DFT results

ordered Hf0.5Zr0.5O2 [Pc], C–vacancy complex (CO–VO), polar orthorhombic phase, Hf and Zr in alternate (001) planes, charge +3, spin 1/2, on the O site with 1 Hf and 2 Zr at a mean 2.11 Å and the O site with 2 Hf and 1 Zr at a mean 2.11 Å, about C1 symmetry, nucleus: Zr with 6 O at 2.04 to 2.28 Å and 1 C at 2.27 Å, 2.27 Å from the atom with the most spin by PBEsol on HSE06 geometries (remark: the isotropic part is numerically unsure by about 3 MHz; the isotropic part lacks core polarization) → isotropic component of the ⁹¹Zr hyperfine tensor 11.4 MHz
monoclinic ZrO2, Zr vacancy (VZr), charge -1, spin 1/2, about C1 symmetry, nucleus: Zr with 7 O at 2.03 to 2.29 Å, 3.13 Å from the atom with the most spin by r2SCAN on HSE06 geometries (remark: the state is in doubt; the isotropic part is numerically unsure by about 3 MHz; the isotropic part lacks core polarization; in a test radical the isotropic part was over 25% off the all-electron value) → isotropic component of the ⁹¹Zr hyperfine tensor 4.27 MHz